DFT results

compound	space group	functional	formation energy [eV per atom]
MoTa₂Se₆	Cm, No. 8	r²SCAN+rVV10	-0.86
BiBaCs	Pnma, No. 62	r2SCAN	-0.93
NbOI₂	C2, No. 5	HSE06+D3	-1.35
La₂BaSe₄	C2/m, No. 12	HSEsol	-2.26